DFT results

MoCp(CO) adsorbed on Mo(321) by rev-vdW-DF2 (remark: this method missed its lab check) => ΔEf [Mo(s), CH4(g), H2O(g), H2(g) reference] 3.83 eV
CH adsorbed on Rh(111) precovered with 6.0 CO per nm², 1.01 nm² cell by rev-vdW-DF2 (remark: this method missed its lab check on clean surfaces) => energy of formation from CH4(g) and H2(g) 0.66 eV, ΔE_ads relative to the clean surface (positive = weaker adsorption) 0.07 eV
aqueous cleavage of the Si-O bond of Si(CH3)(OH)2-OSiH3 (a cluster model of a low-k organosilicate) by water (helped by F⁻), explicit solvation by 3 further H2O, 1 mol dm⁻³ etchant, by an associative mechanism by LC-ωPBE-D3(BJ)/SMD//B3LYP-D4 (remark: this method missed its lab check; the change with temperature is unreliable; a lower path may exist) => lg(k/s⁻¹) per bond from Eyring theory at 80 °C and c(etchant) = 1 mol/L -4.5
amorphous In2O3, O atom (bonded to 3 In; 3.16 Å from the defect) at an O vacancy holding two H (charge +2; as one H on metal and a hydroxyl; the missing O was bonded to 4 In; nearest metals In at 2.0 Å, In at 2.1 Å, In at 2.7 Å, In at 2.8 Å and In at 3.8 Å) by HSE06 on r2SCAN geometries (remark: such values missed their lab check; a learned potential made the glass) => C_Q (e²qQ/h) of ¹⁷O 6.09 MHz
an isolated pair of neutral B and Fe atoms, lowest electronic state found, positive if the Fe end is positive by scalar-relativistic r2SCAN => dipole moment with the atoms 0.1 Å apart -0.97 D, dipole moment with the atoms 0.125 Å apart -1.15 D, dipole moment with the atoms 0.15 Å apart -1.22 D, dipole moment with the atoms 0.2 Å apart -1.29 D, dipole moment with the atoms 0.25 Å apart -1.50 D, dipole moment with the atoms 0.3 Å apart -1.86 D
fcc elemental silver, O_i migration, path: the lowest for long-range travel by RPBE (remark: a doubtful electronic state; the same calculation in PBEsol missed its lab check) => volume of migration, defined as +∂Em/∂p 3.2 Å³, rate of change of the diffusion barrier with equibiaxial tensile strain in the (111) plane, lowest value over orientations -100 meV/%, highest slope of migration energy vs. tensile biaxial strain in the (111) plane among hop orientations 10 meV/%, strain derivative of the migration barrier for uniaxial stress along [100] (tensile strain positive) -2 meV/%
amorphous phase of In-Ga-Zn-O with 1:3:6 cation stoichiometry, Ga atom (bonded to 4 O; 3.57 Å from the defect) at interstitial H (charge +1; as a hydroxyl; nearest metals Zn at 2.4 Å, Ga at 2.5 Å, Zn at 2.6 Å, Zn at 2.8 Å and Zn at 2.9 Å) by r2SCAN meta-GGA (remark: such values missed their lab check; a learned potential made the glass) => quadrupole interaction constant C_Q of the ⁷¹Ga nucleus 19.5 MHz, quadrupolar asymmetry 0.54
dimerized Si(100) (2×1) with one Si-H bond on every dimer atom vs. a-SiO2 with [OH] = 4.1 nm⁻², initial uptake of tricarbonyl(trimethylenemethane)ruthenium after the inhibitor trimethoxy(propyl)silane (100 Pa; a layer with a one-molecule gap in each cell wherever it stays), precursor pressure of 10 Pa by transition-state theory on HSE06-D3(BJ)//r2SCAN+rVV10 (no better than guessing on published processes) (remark: r2SCAN+rVV10 missed its lab check on sticking probabilities; first steps on ideal surfaces, not a film's selectivity; one patch of a glass that a learned potential made; the limits are for a further step that takes 1 s or no time; the reference surface relaxed to a lower form; the slab has a lower form; this approach missed its lab check on selectivity; uptake on H-terminated Si is rough) => lower limit of the log10 uptake rate ratio (H-terminated Si/SiO2) at 250 °C -7.3, lower limit of the log10 uptake rate ratio (H-terminated Si/SiO2) at 350 °C -5.8, upper limit of the log10 uptake rate ratio, H-terminated Si vs. SiO2, at 250 °C -5.1, upper limit of the log10 uptake rate ratio, H-terminated Si vs. SiO2, at 350 °C -1.9
gas-phase dissociative electron attachment e⁻ + MnCp(NH2) → Mn(NH2)⁻ + Cp by PBE0-D3(BJ)//ωB97X-D3(BJ) (remark: not checked against measurements) => 0 K thermochemical threshold energy 2.59 eV
fluorinated (-111) surface of monoclinic ZrO2 with 18.0 F atoms per nm², reaction Zr(C2H5)3* + F* + C2H6(g) → Zr(C2H5)4* + HF(g) at a top Zr atom (originally bonded to already come out onto the surface, 6.4 Å from its site, and has 6 F), reconstructed surface, 1.33 nm² cell by r2SCAN+rVV10 (remark: not checked against measurements; includes a rearrangement of the surface; the surface has many rebuilt forms, and lower ones may exist; the surface is metastable, as it has a lower form) => ligand uptake energy (negative = exothermic) 2.94 eV
Ge(001)-(2×1):Cl, reaction GeH2(g) + Cl* → GeH2Cl* (insertion in a surface bond) at a surface Ge atom, 2.56 nm² surface cell by r2SCAN+rVV10 => Ge-Ge bond length of the newly formed bond in the product 2.45 angstrom, new Ge-Cl bond length in the product 2.14 angstrom
MgO in Fm-3m, Br on O's site, charge +1 by r2SCAN meta-GGA => Br off-centering distance d_off 0.00 angstrom
(101) surface of α-cristobalite SiO2 with a single-silanol density of 4.9 nm⁻², C atom (in a molecule with no bond to the surface; bonded to 3 H and C; C-C 1.51 Å; one of 3 alike) of intact adsorbed Hf(NEtMe)4, adsorbate coverage of 0.61 per nm² by r2SCAN ΔSCF on r2SCAN+rVV10 geometries (remark: its lab check passed, but had no case like this; at best metastable, as a reacted form is lower) => C 1s binding energy (referenced to the vacuum level of the adsorbate-free surface, calibrated to one measured line) 289.87 eV
metal–insulator–metal stack of o-Hf0.5Zr0.5O2 and two W(001) contacts, enriched in oxygen by 6.0 atoms per nm², O atom (bonded to 2 Zr at 2.10 to 2.33 Å and 2 Hf at 2.15 to 2.20 Å; 4.1 Å into the orthorhombic Hf0.5Zr0.5O2 from the electrode's outer plane that the polarization points towards) in a stack by PBEsol ΔSCF on r2SCAN geometries (remark: atoms' shifts narrowly missed their lab check; one small model of the interface; the stack has a lower, rebuilt form; the shift's zero is unsure by a few tenths of an eV) => O 1s core-level shift relative to the mean binding energy in orthorhombic Hf0.5Zr0.5O2 3 to 5.5 Å from the metal 0.31 eV, initial-state part of the O 1s shift (relative to the mean line 3 to 5.5 Å from the metal in the orthorhombic Hf0.5Zr0.5O2) 0.26 eV, final-state (screening) part of the O 1s shift (relative to the mean line 3 to 5.5 Å from the metal in the orthorhombic Hf0.5Zr0.5O2) 0.05 eV
wurtzite InN in P63mc, Ru on In's site by r2SCAN with HSE06 band edges (remark: a further charge may be stable; this method missed its lab check) => most positive stable charge state 3 e
a shorted capacitor of wurtzite AlN (0001) between Ti-ended TiC(111) electrodes, 8 cation planes thick, rock-salt TiC strained to fit the film, abrupt single-domain model by PBEsol in Quantum ESPRESSO on r2SCAN+rVV10 geometries (remark: the same calculation in HSE06 missed its lab check) => electron injection barrier at the electrode from which the polarization points away 1.70 eV, electron SBH at the interface on the head side of the polarization vector 2.44 eV, hole barrier height for polarization directed away from the interface 2.53 eV, Φp (P pointing toward the interface) 1.79 eV
splitting of adsorbed Al(N(CH3)2)(C2H5) into surface-bound Al(N(CH3)2) and C2H5 fragments on the aluminum-terminated (110) face of Al3Ta by harmonic transition-state theory on RPBE//rev-vdW-DF2 (remark: the saddle has no imaginary mode on a rigid slab) => log₁₀ of the forward rate constant kf (s⁻¹) at 200 °C 5.0, log₁₀ of the forward rate constant kf (s⁻¹) at 300 °C 6.6, log₁₀ of the forward rate constant kf (s⁻¹) at 400 °C 7.6, lg(k_rev/s⁻¹) at 300 °C, site-normalised, unit coverages 12.6
Cl on the Sc site at the Σ5 (210)[001] symmetric tilt grain boundary of L1_2 Al3Sc, solute coverage 0.89 atoms/nm² by r2SCAN + Landauer transport (remark: this method missed its lab check on pure metals' clean boundaries) => additional specific resistance due to the solute 0.7 fΩ m², resistance-area product 2.24 fΩ m², R̄ 56.3 %, specific Landauer conductance (per unit area) 0.2518 ×10¹⁵ S/m²
gas-phase reaction Mo(NtBu)2H(StBu) → Mo(NtBu)2 + tBuSH by ωB97M-V//PBE0-D3(BJ) (remark: not checked against measurements; the saddle lies below the separated products; spin-contaminated; the products need a change of spin) => ΔH^‡(298 K), single step 189.5 kJ/mol, ΔG^‡ for one step at 298 K, 1 bar 184 kJ/mol, ΔG^‡ for one step at 500 K, 1 bar 182 kJ/mol, ΔG^‡ for one step at 700 K, 1 bar 180 kJ/mol
the reaction Ir(C2H4)2(Cp)* → Ir(cyclo[CCHCHCHCH])(C2H4)2* + H* on Si-terminated IrSi(011) (axes b < a < c) by RPBE//rev-vdW-DF2 => apparent activation energy relative to the gas-phase reactant 1.21 eV
gas-phase reaction PH2F → PH2 + F by a collision-limit estimate on ωB97M(2)//PBE0-D3(BJ) (remark: not checked against measurements) => log10 of an upper bound on the high-pressure rate constant in s⁻¹ at 200 °C -34.3, log10 of an upper bound on the high-pressure rate constant in s⁻¹ at 300 °C -25.4, log10 of an upper bound on the high-pressure rate constant in s⁻¹ at 400 °C -19.1
TiN(111), with a full layer of NH in the places of the next N, reaction N-H* + Hf(NMe2)4 → N-Hf(NMe2)3* + HNMe2 (first ligand exchange), 0.93 nm² surface cell by r2SCAN+rVV10 (remark: crowded by its periodic images) => TS distance between the H and N atoms that become bonded 1.27 angstrom, TS distance between the Hf and N atoms that become bonded 2.40 angstrom, transition-state interatomic distance of the N–H bond broken in the reaction 1.27 angstrom, transition-state interatomic distance of the Hf–N bond broken in the reaction 2.21 angstrom, minimum possible magnitude of the imaginary frequency at the saddle point 728 cm⁻¹
amorphous WO3 surface bearing 4.1 OH groups per square nanometer, a model of the native oxide on W metal, reaction O-H* + Ru(EtCp)2 → O-Ru(EtCp)* + EtCpH (Ru(EtCp)2 = bis(ethylcyclopentadienyl)ruthenium) at a full inhibitor layer of (dimethylamino)trimethylsilane (bound by SiMe3(NMe2) + H* → SiC3H9* + C2H7N; 2.7 per nm²), at a gas pressure of 10 Pa, in a 1.46 nm² simulation cell by transition-state theory on optB88-vdW//r2SCAN+rVV10 (remark: not checked against measurements; a higher saddle may lie on the way; an unconfirmed saddle; one patch of a glass that a learned potential made; with estimated vibrations) => base-10 logarithm of the per-site net rate in s⁻¹ at 150 °C, assuming no competing reactions -31.5, base-10 logarithm of the per-site net rate in s⁻¹ at 250 °C, assuming no competing reactions -25.6, base-10 logarithm of the per-site net rate in s⁻¹ at 350 °C, assuming no competing reactions -21.7
aqueous reaction of water with the SiGe model cluster GeH(SiH3)2-SiH3 that breaks the Ge–Si bond, microsolvated by 3 additional waters, in pure water, direct adduct-free channel, not the lowest channel located by PBE0-D3(BJ)/SMD//B3LYP-D4 (remark: this method missed its lab check; rough, as a constrained structure stands in for a saddle; ωB97M-V's barriers for Ge and SiGe are far above those from measured etch rates) => ΔG‡ at 25 °C (maximum rise in G from the reactants or any prior minimum) 205.3 kJ/mol
gaseous Ni(C2H4)(CO)3, name: tricarbonyl(ethylene)nickel by binary-encounter-Bethe (BEB) theory on Hartree-Fock orbitals with an ωB97M-V threshold (remark: not checked against measurements; its ionization threshold is unsure; Hartree-Fock's electronic state may differ from DFT's) => maximum total electron ionization cross section σ_max 15.2 Å², electron energy at the ionization cross section maximum 102 eV
wurtzite beryllia in #186, interstitial Cu (Cu_i) by DD-RSH-CAM (remark: a lower state may be missing; the carriers may be the host's own; less sure for a partly filled d or f shell; a charge may not be stable; the host's gap may be too wide; this method missed its lab check) => triple donor level (+3/+2) above Ev 1.06 eV, triple donor level (+3/+2) below Ec 10.61 eV
the reaction Ta(CH3O)* → Ta* + CH3O* on Si-terminated TaSi2(10-12) by RPBE//rev-vdW-DF2 (remark: the saddle has no imaginary mode on a rigid slab; the barrier may be too low, as DFT didn't follow the whole path) => barrier height from the adsorbed reactant to the transition state 2.11 eV
glassy Ga2O3, O atom (of those within 4 Å) whose 1s level changes most at an O vacancy holding one H (charge -1; with two electrons trapped on metals) by HSE06 ΔSCF on r2SCAN geometries (remark: not checked against measurements; a learned potential made the glass; without the cell's charged background, about 0.2 eV higher per unit of positive charge; some sites include a lasting rearrangement of the glass; most sites are probably less stable than at charge +1) => ΔEB(O 1s) relative to the O average in the defect-free film (mean of 12 sites) -0.40 eV, XPS binding-energy shift of O 1s from the oxygen average in the defect-free film (lowest value among 12 sites) -1.10 eV, XPS binding-energy shift of O 1s from the oxygen average in the defect-free film (highest value among 12 sites) 0.53 eV
interstitial H in amorphous InGaZnO4, 168-atom sample no. 8, Fermi level at the conduction band minimum, against ½H2 by HSE06 (relaxed in HSE06) (remark: a learned potential made the glass; the activation energy is too high, to judge by measurements; corrected for the glass's own relaxation) => sum of the lowest formation energy and the long-range migration barrier, charge +1 0.41 eV
an isolated pair of neutral Nb and Os atoms, lowest electronic state found, classical scattering by the repulsive part of the potential, Nb striking Os at rest, by laboratory energy by scalar-relativistic r2SCAN (remark: not checked against measurements) => nuclear stopping cross-section εn at an incident energy of 149 eV 308 eV Å², nuclear stopping cross-section εn at an incident energy of 447 eV 636 eV Å², nuclear stopping cross-section εn at an incident energy of 1488 eV 1270 eV Å², nuclear stopping cross-section εn at an incident energy of 4465 eV 2130 eV Å²
wurtzite GaN with Zn on 16.7% of the cation sites and Ge on 16.7% of the cation sites, stress-free, one quasi-random Ga32Zn8Ge8N48 cell by GGA-PBEsol (remark: not checked against measurements) => longitudinal acoustic velocity along c (open circuit) 7.75 km s⁻¹
reaction SiN* → N* + Si* on Ru/Si-terminated CsCl-type RuSi(110) by rev-vdW-DF2 (remark: the saddle has no imaginary mode on a rigid slab) => d(N–Si) at the transition state for the bond being cleaved 2.80 angstrom, net Bader charge on the adsorbate in the activated complex -1.31 e, zero-point energy correction to the forward activation energy -0.04 eV